In4P2AsSb (P-42m); GFN1-xTB (tight binding) (remark: without LO-TO splitting); highest-frequency Γ mode without LO–TO splitting 322 cm-1